Calculations on the ZrGe₂(010)/HfS₃(001) contact with r²SCAN+rVV10 with HSE06 band edges (remark: this method failed a lab check: a barrier's change between two metals on one substrate) yield an electron barrier of 0.115 eV and a hole barrier of 1.82 eV. Calculations on P4/mmm FePt(001) on Pm-3m KMgF3(100) with r²SCAN+rVV10 with HSE06 band edges (remark: this method failed a lab check: a barrier's change between two metals on one substrate) yield an electron barrier of 2.92 eV and a hole barrier of 6.88 eV. With r²SCAN+rVV10 with HSE06 band edges, we obtain for the interface between Rh(001) and MgO(001) an electron barrier of 3.67 eV. With r²SCAN+rVV10 with HSE06 band edges, we obtain for the Sc₃InN(110)/cubic LaAlO₃(110) contact (remark: this method failed a lab check: a barrier's change between two metals on one substrate) an electron barrier of 0.336 eV and a hole barrier of 4.53 eV. Calculations on the ZrH₂(101)/AgAlTe₂(110) contact with r²SCAN+rVV10 with HSE06 band edges (remark: this method failed a lab check: a barrier's change between two metals on one substrate) yield an electron barrier of 0.753 eV and a hole barrier of 1.21 eV. With r²SCAN+rVV10 with HSE06 band edges, we obtain for the Ag(110)/CaGa₂As₂(11-20) contact (remark: this method failed a lab check: a barrier's change between two metals on one substrate) an electron barrier of 0.797 eV and a hole barrier of -0.394 eV. With r²SCAN with HSE06 band edges, we obtain for a CoGa contact on Si(110) (remark: this method failed a lab check: a barrier's change between two nitrides or other such compounds on Si or Ge) an electron barrier of 0.626 eV and a hole barrier of 0.493 eV. Calculations on the Fe₂B(101)/MgCN₂(01-12) contact with r²SCAN+rVV10 with HSE06 band edges (remark: this method failed a lab check: a barrier's change between two metals on one substrate) yield an electron barrier of 1.87 eV and a hole barrier of 3.15 eV.